| compound | space group | system | functional | remark | density of states within about 0.4 eV of the Fermi level [states/eV per atom] |
|---|---|---|---|---|---|
| V3Co | Pm-3n | As substituting for Co, 1 in 8 | r²SCAN+rVV10 | doubtful: the average over energy may be far from the value at the Fermi level itself, and can even change the other way | 0.937 |
| MgNi3 | P-4m2 | - | HSE06 hybrid DFT | - | 0.630 |
| La-Au-In compound LaAu3In4 | P4/mmm | - | HSEsol | - | 0.350 |
| SrRh2Sn2 | Cmme | - | DFT (PBEsol) | - | 0.579 |